Computed values

monoclinic SnSeTe in C2/m; PBEsol (remark: doubtful: the average over energy may be far from the value at the Fermi level itself, and can even change the other way); electronic DOS in a window of about ±0.2 eV centered on the Fermi energy: 0.443 states/eV per atom
Ag4Ni5 in I4/mmm; MACE-MPA-0 (machine-learned potential); elastic constant C44: 59.15 GPa; ν_H: 0.351; longitudinal sound velocity v_l (polycrystalline): 4.178 km/s; speed of sound (shear waves, polycrystal): 2.002 km/s; Debye temperature from elastic constants: 277.6 K
hexagonal Ti4PbSiN2 in P-6m2, on the lattice of Ti4SnSiN2; HSE06; electronic DOS in a window of about ±0.2 eV centered on the Fermi energy: 0.474 states/eV per atom
orthorhombic LiMnN in Pmn21; SevenNet-0 (machine-learned potential) (remark: doubtful: it relaxed to a cell whose proportions differ from the given one's by over 8%; without LO-TO splitting); ω_max(Γ): 556 cm-1
cubic Ag3Ga in Pm-3m; r2SCAN; B_0: 98 GPa
cubic CoPd7 in Fm-3m; HSE06; elastic constant C44: 83.39 GPa; maximum local spin moment: 2.586 μ_B; ν_H: 0.337; longitudinal sound velocity v_l (polycrystalline): 4.709 km/s; speed of sound (shear waves, polycrystal): 2.333 km/s; Debye temperature from elastic constants: 317.6 K
Pb2STe in Pmc21; SevenNet-l3i5 (machine-learned potential); ΔH_f: -0.4 eV per atom
monoclinic Mg2Cd2HgTe5 in Cm; LDA; orientationally averaged effective hole mass (harmonic average): 0.218 m0